DFT results

When Mg2Se2TeZn (space group No. 36) is calculated with PBE0, the calculated band gap is 3.74 eV.

We ran PBEsol on SiTi3 (space group No. 225) and found that its bulk modulus is 141 GPa.

When AuNiPd4Sn2 (space group No. 38) is calculated with SevenNet-0 (machine-learned potential), the formation energy is -0.36 eV/atom.

We ran LDA on palmierite-type O8Sr3V2 (remark: doubtful) and found that its hole mass (harmonic mean over directions) is 2.056 m_e.